{"compound": "decomposition of surface-bound SiH₂ to surface-bound SiH and hydrogen adatom on Rh(100)", "method": "harmonic transition-state theory on r2SCAN+rVV10//rev-vdW-DF2", "remark": "the same calculation in rev-vdW-DF2 missed its lab check on barriers; no saddle, as the path falls straight to the products; a reactant or product has no intact minimum", "log10 of the backward rate constant in s⁻¹ (300 °C, per site at unit coverages)": -3.2}
{"compound": "decomposition of surface-bound MoO(OH)I₂ to surface-bound MoO₂I₂ and hydrogen adatom on Mo(111)", "method": "harmonic transition-state theory on r2SCAN+rVV10//rev-vdW-DF2", "remark": "the same calculation in rev-vdW-DF2 missed its lab check on barriers; a bond is so stretched that an adsorbate may be little more than its pieces", "log10 of the backward rate constant in s⁻¹ (300 °C, per site at unit coverages)": -4.2}
{"compound": "CHCHCHCHC* → CCHCHCHC* + H* on Al/Ru-terminated RuAl(110)", "method": "harmonic transition-state theory on optB88-vdW//rev-vdW-DF2", "remark": "the same calculation in rev-vdW-DF2 missed its lab check on barriers", "log10 of the backward rate constant in s⁻¹ (300 °C, per site at unit coverages)": 7.3}
{"compound": "reaction Ru(dmbd)(CO)2* → Ru(dmbd)(CO)* + CO* on Ru(10-15)", "system": "dmbd: 2,3-dimethylbutadiene", "method": "harmonic transition-state theory on optB88-vdW//rev-vdW-DF2", "remark": "the same calculation in rev-vdW-DF2 missed its lab check on barriers; the path may not begin at the reactant's pose; no saddle, as the path falls straight to the products", "log10 of the backward rate constant in s⁻¹ (300 °C, per site at unit coverages)": 13.1}
{"compound": "cleavage of SiH₃Cl* into SiH₂Cl* and H* on the (100) face of Co/Si-terminated CoSi predosed with 1.3 iPr-amd per square nanometre", "system": "1.56 nm² cell, iPr-amd: N,N'-diisopropylacetamidinate", "method": "harmonic transition-state theory on optB88-vdW//rev-vdW-DF2", "remark": "the same calculation in rev-vdW-DF2 missed its lab check on clean surfaces' barriers", "log10 of the backward rate constant in s⁻¹ (300 °C, per site at unit coverages)": 9.4, "log10 of the reaction probability per collision from the gas (300 °C, if the layer doesn't block it)": 0.0}
{"compound": "conversion of adsorbed AlH(CH₃)₂Cl and adsorbed NiCl into adsorbed AlH(CH₃)Cl and adsorbed Ni(CH₃)Cl on Al-terminated NiAl(100)", "method": "harmonic transition-state theory on r2SCAN+rVV10//rev-vdW-DF2", "remark": "the same calculation in rev-vdW-DF2 missed its lab check on barriers", "log10 of the backward rate constant in s⁻¹ (300 °C, per site at unit coverages)": 3.7}
{"compound": "surface reaction Al(C₂H₅)₂* + ZrBr₄* → Al(C₂H₅)₂Br* + ZrBr₃* on Al-terminated D0_23-ZrAl₃(110)", "method": "harmonic transition-state theory on rev-vdW-DF2", "remark": "this method missed its lab check on barriers; a reactant or product has no intact minimum", "log10 of the backward rate constant in s⁻¹ (300 °C, per site at unit coverages)": 10.9}
{"compound": "O₃* dissociation to O₂* + O* on PF₃/Ir(111) with 2.9 PF₃ species/nm²", "system": "1.03 nm² cell", "method": "harmonic transition-state theory on optB88-vdW//rev-vdW-DF2", "remark": "the same calculation in rev-vdW-DF2 missed its lab check on clean surfaces' barriers; no saddle, as the path falls straight to the products", "log10 of the backward rate constant in s⁻¹ (300 °C, per site at unit coverages)": -4.7, "log10 of the reaction probability per collision from the gas (300 °C, if the layer doesn't block it)": 0.0}